DFT results

When the (11-21) surface of HfRuP (space group P-62m) is calculated with RPBE, the adsorption energy of N by RPBE is -1.31 eV.

We ran RPBE on the (010) facet of Th-Ru-Pb compound Th2Ru2Pb (space group Cmmm) and found that its adsorption energy of N by RPBE is -0.32 eV.